Simulation summary

tetragonal GeO2, La substituting for Ge (La(Ge)); DD-RSH-CAM (remark: a charge may not be stable; this method missed its lab check on levels); emission linewidth at 300 K for electron capture by the 0 charge state 0.86 eV